Computed values

1. MgTi23O40 (Cm): r²SCAN+U total magnetic moment per atom 0.0 Bohr magnetons per atom
2. Ag2MnFe2(PO4)3 (C2/c): r²SCAN+U total magnetic moment per atom 0.0 Bohr magnetons per atom
3. Mn₄C (#221): r2SCAN total magnetic moment per atom 1.1 Bohr magnetons per atom
4. GdPdGe (Pmmn): r2SCAN total magnetic moment per atom 0.0 Bohr magnetons per atom
5. YNi₄Pd₈ (#139): r2SCAN total magnetic moment per atom 0.4 Bohr magnetons per atom
6. Rb₃Na(BO₃)₂ (#164): r2SCAN total magnetic moment per atom 0.0 Bohr magnetons per atom
7. Hf3Ni12Zn (P4/mmm): r2SCAN total magnetic moment per atom 0.1 Bohr magnetons per atom
8. La₅Cu₂Bi (#140): r2SCAN total magnetic moment per atom 0.1 Bohr magnetons per atom